- magnesium oxide, P-for-O substitution (P_O), net spin moment: 2 μB for charge +1, 1 μB for charge 0: DD-r2SCAN (remark: such values missed their lab check) relaxation energy in charge state +1, from the equilibrium geometry of charge state 0 1.11 eV, S_HR in charge state +1, from the geometry of charge state 0 18, effective mode energy in charge state +1, one-dimensional +1/0 configuration coordinate 51 meV, relaxation energy in charge state 0, from the equilibrium geometry of charge state +1 1.16 eV, S_HR in charge state 0, from the geometry of charge state +1 19, effective mode energy in charge state 0, one-dimensional +1/0 configuration coordinate 52 meV
- hydroxyl-covered (0001) plane of α-phase Al2O3 with 15.3 × 10¹⁴ bridging OH groups per cm², ordered monolayer of the silanetriol C10H7F17O3Si (O-H* + R-Si(OH)3 → O-Si(OH)2R* + H2O, R = 1H,1H,2H,2H-perfluorodecyl), coverage 3.41 molecules nm⁻², 2 per surface cell: rev-vdW-DF2 (remark: not checked against measurements; the silanes aren't cross-linked) reaction energy per molecule relative to the uncoated surface and gas-phase molecules (negative = favorable) -0.96 eV, area-normalized reaction energy with respect to the uncoated substrate and the vapor (negative values favorable) -3.3 eV/nm²
- SiFN(CH3)2 surface species on a Mo3Si(110) slab with silicon termination: rev-vdW-DF2 nearest-neighbour N_ads–Mo_surf distance 2.37 angstrom, shortest bond from adsorbate Si to surface Si 2.37 angstrom, nearest-neighbour Si_ads–Mo_surf distance 2.46 angstrom, maximum C–N bond distance in the adsorbate 1.49 angstrom, d_N–Si of the adsorbed species 1.83 angstrom, d_Si–F of the adsorbed species 1.63 angstrom
- gaseous MgClBr, name: bromochloromagnesium: ωB97X-D3(BJ) Hirshfeld charge on Mg 0.68 e, Hirshfeld charge on Cl -0.35 e, Hirshfeld charge on Br -0.32 e
- gas-phase reaction Ru(chd)(CO)2 + Si(OH)3(Si(OH)3) → Ru(Si(OH)3)2(chd)(CO)2, second reactant: a molecular model of an oxygen vacancy, which is an Si-Si bond; surface modeled: silica; chd: 1,3-cyclohexadiene: transition-state theory with Eckart tunneling on ωB97M-V//ωB97X-D3(BJ) (remark: not checked against measurements; overstated, as the saddle lies below the reactants) log10(k_∞/cm³ molecule⁻¹ s⁻¹) at 100 °C -14.5, log10(k_∞/cm³ molecule⁻¹ s⁻¹) at 200 °C -15.1, log10(k_∞/cm³ molecule⁻¹ s⁻¹) at 300 °C -15.4, log10(k_∞/cm³ molecule⁻¹ s⁻¹) at 400 °C -15.6
- amorphous indium gallium zinc oxide with an atomic ratio of In:Ga:Zn = 5:1:6, In atom (bonded to 5 O; 3.72 Å from the defect) at an O vacancy holding one H (charge +1; as H on metal; the missing O was bonded to 1 In, 1 Ga and 2 Zn; nearest metals Ga at 1.8 Å, Zn at 2.0 Å, In at 2.1 Å, Zn at 2.7 Å and Zn at 3.0 Å): LAK on r2SCAN geometries (remark: such values missed their lab check, which had only other elements; a learned potential made the glass) ¹¹⁵In quadrupolar coupling constant C_Q 274 MHz
- amorphous InGaZnO4 of low density (4.75 g/cm³), O atom (bonded to 1 In and 2 Zn; 2.84 Å from the defect) at an O vacancy holding one H (charge +1; as H on metal; the missing O was bonded to 1 Ga and 2 Zn; nearest metals Ga at 1.8 Å, Zn at 2.1 Å, Zn at 2.8 Å, In at 3.1 Å and Ga at 3.7 Å): LAK on r2SCAN geometries (remark: such values missed their lab check; a learned potential made the glass) NQCC C_Q for ¹⁷O 4.95 MHz
- 5-layer stack of WS2 in AbA BcB CaC BcB CbC stacking, stacking sequence read from the bottom up, capital letters denote anions: optB86b-vdW (remark: not checked against measurements) mean electrostatic potential at the atomic positions in layer 2 referenced to that in layer 1 (bottom layer counted first) -49.6 mV, mean electrostatic potential at the atomic positions in layer 3 referenced to that in layer 2 (bottom layer counted first) -56.7 mV, mean electrostatic potential at the atomic positions in layer 4 referenced to that in layer 3 (bottom layer counted first) 56.0 mV, mean electrostatic potential at the atomic positions in layer 5 referenced to that in layer 4 (bottom layer counted first) -7.4 mV